Calculated properties

H_i in amorphous InGaZnO4 with a low mass density of 5.24 g/cm³, 168-atom sample no. 6 by r2SCAN (remark: a learned potential made the glass; not checked against measurements) → E_mean over all O sites − E_min (lowest found), charge state +1 0.86 eV, root-mean-square deviation of the site energy from its mean over all O sites, q = +1 0.39 eV
Si(100)-(2×1), with one H on each dimer atom, after replacing 0.8 H per nm² by F, 1.18 nm² cell by r²SCAN+rVV10 → average Bader charge, before surface modification, on surface Si atoms that receive 1 added F 0.68 e, post-modification mean Bader charge of surface Si bound to 1 added F 0.81 e, initial mean bond distance to back-bonded Si neighbours, intact bonds, for surface Si that takes up 1 added F 2.373 angstrom, mean d(Si–Si) of intact back bonds, post-modification, surface Si with 1 added F 2.374 angstrom
one Ag atom on free-standing single-layer h-BN with one missing B atom, under 4% biaxial tensile strain, where it lands by r²SCAN+rVV10 (remark: this method missed its lab check) → normal distance to the central plane of the 2D layer 1.15 angstrom
cubic Mo (space group Im-3m), O at a vacancy trap site by r2SCAN (remark: not checked against measurements) → log₁₀(N_vac/N_host) for a trapped O fraction of 0.5 at T = 100 °C -36.2, log₁₀(N_vac/N_host) for a trapped O fraction of 0.5 at T = 400 °C -19.7, log₁₀(N_vac/N_host) for a trapped O fraction of 0.5 at T = 800 °C -12.1
4H-SiC, B-for-C substitution, 4H polytype, charge 0, spin 1/2, on the quasi-cubic site of C, about C1 symmetry, nucleus: B with 4 Si at 1.92 to 1.99 Å, part of the defect and with the most spin by r²SCAN on HSE06 geometries → ¹¹B quadrupolar coupling constant CQ 1.77 MHz, Voronoi spin population of the atom 0.294 electrons
cubic CeO2 (space group Fm-3m), fluorite-type structure, in shear on (001) along [110], other stresses relaxed by r2SCAN → volumetric strain at a shear strain of 1.4% 0.0 %, volumetric strain at a shear strain of 3.5% 0.1 %, volumetric strain at a shear strain of 7% 0.3 %, volumetric strain at a shear strain of 10.5% 0.8 %, volumetric strain at a shear strain of 14% 1.3 %, volumetric strain at a shear strain of 17.5% 2.1 %
glassy AlOF, ligand transfer F* + AlCl(CH3)2 → CH3* + AlFCl(CH3), which hands CH3 to a top Al atom (originally bonded to 4 F and 2 O), 1.39 nm² cell by transition-state theory on ωB97M-V//r²SCAN+rVV10 (remark: r2SCAN+rVV10 missed its lab check on barriers; a higher saddle may lie on the way; a lower path may exist; one site of one small amorphous model; other bonds change too; the barrier may be largely the molecule's release from another site; the products lie above the transition state; the starting site has a lower form) → log10 of the surface reaction rate constant in s⁻¹ at 150 °C, from the adsorbed state -12.1, log10 of the surface reaction rate constant in s⁻¹ at 250 °C, from the adsorbed state -7.6, log10 of the surface reaction rate constant in s⁻¹ at 350 °C, from the adsorbed state -4.5
R3m InGaZnO4 with 25% of the Ga atoms replaced by B (3.1×10²¹ cm⁻³), crystal with Ga and Zn in separate layers, periodic array of neutral dopants, at the undoped r2SCAN lattice, site symmetry 3m, no spin-orbit coupling by r2SCAN (remark: not checked against measurements) → folding-corrected conduction band slope dE/dk relative to the undoped band's, at the energy one electron per dopant would fill up to 0.86, retained spectral weight (unfolded conduction band, at the level for 1 electron/dopant) 53 %, B contribution to the conduction band at the energy reached by filling it with one electron per dopant 2.9 %, projection of the pristine host conduction band onto the atom the dopant replaces, at the Fermi energy assuming one electron per dopant 4.3 %
amorphous Al2O3 with 7.2 OH per nm², full inhibitor layer of methoxytrimethylsilane (bound by SiMe3(OMe) + H* → SiC3H9* + CH4O), 1.11 nm² cell, 2.7 molecules per nm² by r²SCAN+rVV10 (remark: one patch of a glass that a learned potential made; sensitive to the site; the slab has a lower form; this layer may not form) → maximum opening diameter after the weakest-bound molecule is lost 4.6 angstrom, A_vdW/A_surface, with A_vdW the area covered by the molecules' van der Waals spheres 0.80, widest opening diameter 3.7 angstrom, average adsorbate height above the surface (to the top atom of each molecule) 3.8 angstrom
the gas-phase dissociative ionization e⁻ + HfCl2(NH2)2 → HfCl(NH2)2⁺ + Cl + 2 e⁻ by CCSD(T)//ωB97X-D3(BJ) (remark: not checked against measurements) → thermodynamic threshold energy at 0 K 11.82 eV
reaction IrCl(CO)3(g) + 1/2 SiH(CH3)3(g) → Ir(s) + 1/2 SiCl(CH3)3(g) + 3 CO(g) + 1/2 HCl(g) by CCSD(T) with measured sublimation enthalpies → ΔrH(298 K) 0.77 eV
the reaction Cu(iPr-amd)* → Cu(CH3CH(CH2)NC(CH3)NCH(CH3)CH3)* + H* on Al-terminated θ-CuAl2(001) precovered with 21.9 Cu per nm², 1.83 nm² cell, iPr-amd: N,N'-diisopropylacetamidinate by harmonic transition-state theory on r²SCAN+rVV10//rev-vdW-DF2 (remark: the same calculation in rev-vdW-DF2 missed its lab check on clean surfaces' barriers; the surface itself rearranges; the layer rearranges into a lower form than its reference; counts from the reactant's rearranged layer; the top may be too high, as its layer is in a higher form than the reactant's; the layer is metastable; may be too fast, as any rise to the separated fragments isn't counted) → decadic logarithm of the forward rate coefficient in s⁻¹ at 200 °C 2.3, decadic logarithm of the forward rate coefficient in s⁻¹ at 300 °C 4.1, decadic logarithm of the forward rate coefficient in s⁻¹ at 400 °C 5.3
Ir monomer on Ta(100) by r²SCAN+rVV10 (remark: this method missed its lab check on barriers) → hopping diffusion barrier E_hop along the lowest-barrier direction 2.386 eV, adatom–substrate atom exchange barrier 2.034 eV
gas-phase reaction MoCpEt(CO)3 + NH3 → MoEt(NH2)(CO)3 + CpH by transition-state theory on ωB97M(2)//PBE0-D3(BJ) (remark: not checked against measurements; the saddle lies below the separated products; the barrier from the reactants' complex may be much higher) → base-10 logarithm of the per-molecule reaction rate in s⁻¹ at 200 °C and p(co-reactant) = 100 Pa -20.0, base-10 logarithm of the per-molecule reaction rate in s⁻¹ at 300 °C and p(co-reactant) = 100 Pa -16.1, base-10 logarithm of the per-molecule reaction rate in s⁻¹ at 400 °C and p(co-reactant) = 100 Pa -13.3
zinc-blende InAs (space group F-43m), interstitial F, charge -1, no free-carrier scattering, 1e20 defects/cm³, 300 K, relaxation-time approximation by HSE06 (partly with r²SCAN force constants) + T-matrix and Boltzmann transport (remark: the same calculation in r2SCAN missed its lab check on dopants that give free carriers; the defect's scattering is probably a little low) → phonon frequency at 50% thermal conductivity accumulation 0.98 THz, phonon mean free path at 50% cumulative thermal conductivity 470 nm
O-site N in amorphous In-Zn mixed oxide ([In]:[Zn] = 2:1), at an O site originally bonded to Zn at 1.90 Å, In at 2.05 Å, In at 2.08 Å, Fermi level at the conduction band minimum, against ½N2 and ½O2 by HSE06 (remark: a learned potential made the glass; not checked against measurements, and a related check on crystals missed; a single hole may be bound too weakly; one site in one model) → energy of formation for charge state 0 4.39 eV